Computed values

| compound | space group | case | method | remark | result |
|---|---|---|---|---|---|
| HfS2 | P63/mmc | Ta replacing Hf (Ta_Hf), in the growth limit that most favours this defect | r2SCAN+rVV10 with HSE06 band edges | further charges may be stable | formation energy with the Fermi level at midgap 0.30 eV |
| AgCuGeSe3(010) surface | Cc | top layer half a layer of Ag2Se2, then CuGe | r2SCAN | - | azimuthally averaged tensile surface stress 0.0 N/m |